Calculated properties

According to ωB97X-D3(BJ), the saddle point for the gas-phase Ta(CH₃)₃Cl₂ + HCOOH → Ta(HCOO)(CH₃)₃Cl + HCl protonolysis reaction (singlet path) has an imag. freq. (abs. value) of 178 cm⁻¹ and an overall charge on the first reactant's atoms by Hirshfeld (stockholder) partitioning of 0.01 e.
According to ωB97X-D3(BJ), the gas-phase ligand-exchange TS for MoH(O)₂Cl + AlH₃ → MoH₂(O)₂ + AlH₂Cl (singlet path, step 1 of 2) has an imag. freq. (abs. value) of 310 cm⁻¹, a Mo···Al separation in the additional bonding contact between the reactants of 2.76 Å, a Mo-Al MBO (additional reactant–reactant bond) of 0.24, an O···Al separation in the additional bonding contact between the reactants of 1.86 Å, an O-Al MBO (additional reactant–reactant bond) of 0.72 and an overall charge on the first reactant's atoms by Hirshfeld (stockholder) partitioning of -0.09 e.
According to ωB97X-D3(BJ), the gas-phase ligand-exchange TS for GeCl₂(CH₃)₂ + Al(CH₃)₃ → GeCl(CH₃)₃ + Al(CH₃)₂Cl (singlet path) has an imag. freq. (abs. value) of 189 cm⁻¹ and an overall charge on the first reactant's atoms by Hirshfeld (stockholder) partitioning of 0.15 e.
According to ωB97X-D3(BJ), the transition state of the gas-phase oxidative addition Rh(EtCp) + H2S → RhH(EtCp)(SH) (triplet path, step 1 of 2) has an imag. freq. (abs. value) of 381 cm⁻¹, an overall charge on the first reactant's atoms by Hirshfeld (stockholder) partitioning of -0.09 e and a total spin population on the atoms of the first reactant of 1.90.
At the ωB97X-D3(BJ) level, the gas-phase transition state leading from SiCl₃(CH₂CH₂CH₃) + Si(OH)(OSiH₃)₃ to SiCl₂(OH)(CH₂CH₂CH₃) + SiCl(OSiH₃)₃ (singlet path; second reactant: a molecular model of a lone silanol; surface modeled: silica) shows an imag. freq. (abs. value) of 22 cm⁻¹.
According to ωB97X-D3(BJ), the transition state of the gas-phase abstraction Cu(iPr-amd) + O → Cu(CH3CH(CH3)NC(CH3)NC(CH3)CH3) + OH (triplet path; iPr-amd: N,N'-diisopropylacetamidinate) has an imag. freq. (abs. value) of 1553 cm⁻¹, a Cu···O separation in the additional bonding contact between the reactants of 1.80 Å, a Cu-O MBO (additional reactant–reactant bond) of 0.96, an overall charge on the first reactant's atoms by Hirshfeld (stockholder) partitioning of 0.44 e and a total spin population on the atoms of the first reactant of 1.28.
According to ωB97X-D3(BJ), the gas-phase ligand-exchange TS for Ti(CH₃)Br₃ + Al(CH₃)₃ → Ti(CH₃)₂Br₂ + Al(CH₃)₂Br (singlet path, step 1 of 2) has an imag. freq. (abs. value) of 76 cm⁻¹ and an overall charge on the first reactant's atoms by Hirshfeld (stockholder) partitioning of 0.19 e.
At the ωB97X-D3(BJ) level, the transition state of the gas-phase silylation Rh(acac)(cod) + SiHCl3 → Rh(SiCl3)(cod) + Hacac (singlet path, step 2 of 2; Hacac: acetylacetone (enol), acac: acetylacetonate, cod: 1,5-cyclooctadiene) shows an imag. freq. (abs. value) of 153 cm⁻¹, a Rh···H separation in the additional bonding contact between the reactants of 1.51 Å, a Rh-H MBO (additional reactant–reactant bond) of 0.79 and an overall charge on the first reactant's atoms by Hirshfeld (stockholder) partitioning of 0.16 e.
According to B3LYP-D4/C-PCM, the first transition state in the aqueous cleavage of the Ti-N bond of Ti(OOH)(OH)2-NHTi(OH)3 (a cluster model of titanium nitride in peroxide) by H3PO4 (3 further explicit waters, etchant at 1 mol/L, a path on which the metal first binds the new group; at this point: Ti-O forms) has an unsigned wavenumber of the imaginary mode of 157 cm⁻¹, an internuclear distance of the nascent Ti–O bond of 2.421 Å and an angle θ between the incipient bond and the bond to the leaving group (LG) of 80 °.
According to ωB97X-D3(BJ), the transition state of the gas-phase ligand exchange Co(acac)2 + AlH(CH3)2 → CoH(acac) + Al(acac)(CH3)2 (quartet path, step 2 of 2; acac: acetylacetonate) has an imag. freq. (abs. value) of 75 cm⁻¹, a Co···Al separation in the additional bonding contact between the reactants of 2.83 Å, a Co-Al MBO (additional reactant–reactant bond) of 0.23, an overall charge on the first reactant's atoms by Hirshfeld (stockholder) partitioning of 0.14 e and a total spin population on the atoms of the first reactant of 2.90.